Calculated properties

At the DFT-r2SCAN level, VFeCo2 (space group R-3m) shows a formation energy of 0.0 eV per atom.